{"compound": "beta-B2O3", "space_group": "Cmc21", "system": "(010) surface, 4.6 Å film", "method": "HSE06 hybrid DFT", "ionization potential [eV]": 9.05}
{"compound": "CuSbSe(100) surface", "space_group": "Pmn21", "system": "3.8 Å slab", "method": "vdW-DF-cx", "ionization potential [eV]": 4.58}
{"compound": "potassium hexafluoroarsenate(010) surface", "space_group": "C2/m", "system": "3.8 Å slab", "method": "HSE06 hybrid DFT", "ionization potential [eV]": 10.99}
{"compound": "Pt3SeS5", "space_group": "Cm", "system": "2D form, 2 monolayers", "method": "mTASK", "remark": "doubtful", "ionization potential [eV]": 5.53}
{"compound": "ZrHf2S4Se2", "space_group": "Cm", "system": "2D form, 2 monolayers", "method": "DFT-LDA", "ionization potential [eV]": 6.11}
{"compound": "SnKFI2", "space_group": "P21/m", "system": "2D form, thickness 1 layer", "method": "DFT-LDA", "ionization potential [eV]": 5.67}
{"compound": "Cs2SCl4Br2", "space_group": "I4/mmm", "system": "(101) surface, 11.9 Å film", "method": "HSE03", "ionization potential [eV]": 6.43}
{"compound": "Ga2SeS", "system": "N substituting for S in a sheet, 1 in 8", "method": "HSE06 hybrid DFT", "ionization potential [eV]": 6.36}